{"compound": "A15 Mo3Ir", "system": "-1% [111] uniaxial strain", "method": "PBEsol", "volume [Å³ per atom]": 15}